DFT-LDA gives Zn substituting for B in CuHg2BSe4 in I-4 (1 in 5) (remark: doubtful: it includes the strain energy of another functional's geometry) an energy of substitution of -0.79 eV. hybrid DFT (HSE06) gives a neutral Ir antisite on the Si site in IrSiTi in Pnma, orthorhombic (24-atom cell, from the pure elements) (remark: doubtful: it includes the strain energy of another functional's geometry) a formation energy E_f of 2.19 eV. PET-OMat-S (machine-learned potential) gives Ru4GeSi3 in P4/mmm (remark: without LO-TO splitting) an ω_max(Γ) of 466 cm⁻¹. vdW-DF3-opt1 predicts that the neutral Sb vacancy in N₂SSbTi₄ in P6̄m2, hexagonal (32-atom cell) (remark: doubtful: the average over energy may be far from the value at the Fermi level itself, and can even change the other way) has a DOS near EF (about ±0.4 eV) of 0.560 states/eV per atom. DFT (r2SCAN) gives a GeHfRu₂(110) slab in Fm3̄m, cubic (6.6 Å film) an E_surf of 2.25 J/m^2. DFT (PBEsol) gives SbTeY₂ in P4/mmm, tetragonal a Debye temperature derived from elastic moduli of 266.3 K. DFT (r2SCAN) gives CuK₂O₂ in I4/mmm, tetragonal a lattice parameter along the a axis of 3.887 angstrom, a lattice parameter c of 12.94 angstrom, a calculated density of 2.952 g/cm^3, an average distance from each atom to its closest neighbor of 2.114 angstrom and a shortest interatomic contact of 1.721 angstrom. hybrid DFT (HSE06) gives a Ba-on-Sr substitution in AgMgSr₂ in Fm3̄m, cubic (1 in 16) (remark: doubtful: it includes the strain energy of another functional's geometry) an energy of substitution of -0.01 eV. DFT-LDA predicts that a neutral S vacancy (site 2 of 4) in PbSn3S4 in Pm (32-atom cell, from the pure elements) (remark: doubtful: it includes the strain energy of another functional's geometry) has a formation energy E_f of 2.34 eV. HSEsol predicts that a sheet of As2SSe2 in R-3m (1 layer) has a calculated lowest direct bandgap of 1.477 eV. DFT (PBEsol) gives a Ga-on-Si substitution in PdRuSi₂Y in I4̄m2, tetragonal (1 in 10) an energy of substitution of 0.75 eV. DD-r²SCANH predicts that Cr substituting for Cu in stannite Cu2ZnGeS4 in I-42m (1 in 10) has a calculated gap between the highest occupied and lowest unoccupied levels of 0.954 eV, a M_tot per cell of 5 μ_B and a largest atomic spin magnetic moment of 4.112 μ_B. SevenNet-l3i5+D3(BJ) (machine-learned potential) predicts that CsLiTeCl6 in P312 has an elastic constant C11 of 25.29 GPa, an elastic constant C12 of 14.69 GPa, an elastic constant C13 of 11.87 GPa, an elastic constant C33 of 17.77 GPa and an elastic constant C44 of 5.08 GPa. DFT (r2SCAN) predicts that the (001) surface of TiNi2Cu in Pmmn (4.4 Å film) has a work function of 4.39 eV. PET-MAD-S 1.6 (machine-learned potential) gives AuCuPd₂Sn₄ in P3̄m1, trigonal an average volume per atom of 20.4 Å³ per atom. rev-vdW-DF2 gives the neutral Zr vacancy in MgPt₂Zr₂ in P4/mbm, tetragonal (30-atom cell, from the pure elements) (remark: doubtful: it includes the strain energy of another functional's geometry) a formation energy E_f of 3.58 eV.